| crystal | system | method | remark | result |
|---|---|---|---|---|
| pristine TiN(100) | reaction MoCl5 → MoCl4* + Cl* at a full inhibitor layer of CF3C2H4SH (bound by CF3C2H4SH → C3H4SF3* + ½ H2; 5.6 per nm²), less one molecule per cell,, A = 1.78 nm² per cell | rev-vdW-DF2//r2SCAN+rVV10 | not checked against measurements | TS energy relative to separated reactants 1.17 eV; shift of the transition-state energy by the inhibitor, inhibited less uninhibited surface, each at its best site 6.00 eV |
| clean (0001) facet of Ru | reaction Ru(tmm)(CO)3 → C7H5O3Ru* + H* (by C-H scission; Ru(tmm)(CO)3 = tricarbonyl(trimethylenemethane)ruthenium) at a full inhibitor layer of butyltrihydroxysilane (bound by Si(nBu)(OH)3 → SiC4H11O3* + ½ H2; 5.1 per nm²), less one molecule per cell,, A = 1.57 nm² per cell | r2SCAN+rVV10 | not checked against measurements; an unconfirmed saddle; the reference layer relaxed to a lower form | TS energy relative to separated reactants 0.65 eV; activation barrier from the adsorbed state 1.20 eV; shift of the transition-state energy by the inhibitor, inhibited less uninhibited surface, each at its best site 4.28 eV |
| W(110), with half a layer of O in threefold hollows (2×1) | reaction MoCl5 → MoCl4* + Cl* at a full inhibitor layer of butanethiol (bound by BuSH → C4H9S* + ½ H2; 5.3 per nm²), 1.70 nm² cell | r2SCAN+rVV10 | not checked against measurements; a higher saddle may lie on the way; an inhibitor lifts off the surface, over an unknown barrier; an unconfirmed saddle; includes a rearrangement of the surface; the inhibitors move aside, over an unknown barrier | TS energy relative to separated reactants 0.61 eV |
| bare Cu(111) | reaction [C6H5S]* + HfCl4 → Cl* + [C6H5S]HfCl3 at a full inhibitor layer of benzenethiol (bound by PhSH → C6H5S* + ½ H2; 5.4 per nm²), 1.48 nm² cell | optB88-vdW//r2SCAN+rVV10 | not checked against measurements; from a constrained structure, not a true saddle; the top may be a constrained point on the way into the layer | TS energy relative to separated reactants 0.66 eV |
| bare Rh(111) | reaction [C6H6N]* + MoO2Cl2 → Cl* + [C6H6N]MoO2Cl at a full inhibitor layer of aniline (bound by aniline → C6H6N* + ½ H2; 3.0 per nm²), 0.99 nm² cell | r2SCAN+rVV10 | not checked against measurements; an unconfirmed saddle; r2SCAN+rVV10's magnetism here may be an artefact | TS energy relative to separated reactants -0.07 eV; activation barrier from the adsorbed state 1.02 eV |
| a-HfO₂ with a surface OH coverage of 6.7 per nm² | reaction O-H* + Hf(NMe2)4 → O-Hf(NMe2)3* + HNMe2 (Hf(NMe2)4 = tetrakis(dimethylamido)hafnium) at a full inhibitor layer of (dimethylamino)dimethyl(3,3,3-trifluoropropyl)silane (bound by SiMe2(C2H4CF3)(NMe2) + H* → SiC5H10F3* + C2H7N; 1.7 per nm²), A = 1.19 nm² per cell | optB88-vdW//r2SCAN+rVV10 | not checked against measurements; a surface atom is drawn up, over an unknown barrier; one patch of a glass that a learned potential made; the top may be a constrained point on the way into the layer | TS energy relative to separated reactants -0.12 eV; shift of the transition-state energy by the inhibitor, inhibited less uninhibited surface, each at its best site 1.89 eV |
| amorphous Si₃N₄ with 4.3×10¹⁴ cm⁻² NH₂ and 4.3×10¹⁴ cm⁻² NH | reaction [C8H17O3P]H* + HfCl4 → [C8H17O3P]HfCl3* + HCl at a full inhibitor layer of octylphosphonic acid (bound by OctPO3H2 + NH2* → PC8H18O3* + NH3; 4.3 per nm²), less one molecule per cell,, A = 1.16 nm² per cell | optB88-vdW//r2SCAN+rVV10 | not checked against measurements; from a constrained structure, not a true saddle; its edge-sharing tetrahedra may be unusually reactive; one patch of a glass that a learned potential made; the reference layer relaxed to a lower form; the slab has a lower form; the top may be a constrained point on the way into the layer | TS energy relative to separated reactants -0.27 eV |
| (101) surface of α-cristobalite SiO₂ with 4.9 single Si-OH groups per nm² | reaction Ru(tmm)(CO)3 → Ru(tmm)(CO)2* + CO (Ru(tmm)(CO)3 = tricarbonyl(trimethylenemethane)ruthenium) at a full inhibitor layer of (dimethylamino)trimethylsilane (bound by SiMe3(NMe2) + H* → SiC3H9* + C2H7N; 2.5 per nm²), less one molecule per cell,, A = 1.63 nm² per cell | ωB97M-V//r2SCAN+rVV10 | not checked against measurements | TS energy relative to separated reactants 0.98 eV; activation barrier from the adsorbed state 1.78 eV; shift of the transition-state energy by the inhibitor, inhibited less uninhibited surface, each at its best site -0.04 eV; E(adsorbed products) − E(separated reactants) 0.46 eV; ΔE, separated reactants → separated products 0.71 eV |
| OH-covered wurtzite CoO(0001) (5.7 bridging OH/nm²) as a model for the native oxide on Co | reaction SiMe2(NMe2)2 → SiMe2(NMe2)* + NMe2* (SiMe2(NMe2)2 = bis(dimethylamino)dimethylsilane), A = 1.40 nm² per cell | HSE06-D3(BJ)//r2SCAN+rVV10 | r2SCAN+rVV10 missed its lab check on barriers | TS energy relative to separated reactants -0.15 eV |
| clean (110) facet of Mo | reaction HfCp2Me2 → Hf(C5H5)2Me* + Me* (HfCp2Me2 = bis(cyclopentadienyl)dimethylhafnium), A = 1.12 nm² per cell | rev-vdW-DF2//r2SCAN+rVV10 | r2SCAN+rVV10 missed its lab check on barriers; a higher saddle may lie on the way; a lower path may exist; other bonds change too | TS energy relative to separated reactants -1.86 eV; maximum barrier from a local minimum on the reaction path 0.17 eV |
| clean (111) facet of Pt | reaction [C4H9O3P]H* + MoCl5 → [C4H9O3P]MoCl4* + HCl at a full inhibitor layer of butylphosphonic acid (bound by BuPO3H2 → PC4H10O3* + ½ H2; 4.8 per nm²), A = 1.67 nm² per cell | rev-vdW-DF2//r2SCAN+rVV10 | not checked against measurements; from a constrained structure, not a true saddle; the products lie above the transition state | TS energy relative to separated reactants -0.11 eV |
| a-Al₂O₃ with a surface OH coverage of 7.2 per nm² | reaction O-[C3H9Si]* + InCp → O-In* + [C3H9Si]C5H5 (InCp = (cyclopentadienyl)indium) at a full inhibitor layer of (dimethylamino)trimethylsilane (bound by SiMe3(NMe2) + H* → SiC3H9* + C2H7N; 2.7 per nm²), A = 1.11 nm² per cell | ωB97M-V//r2SCAN+rVV10 | not checked against measurements; an unconfirmed saddle; one patch of a glass that a learned potential made; the slab has a lower form | TS energy relative to separated reactants 1.78 eV; activation barrier from the adsorbed state 2.52 eV |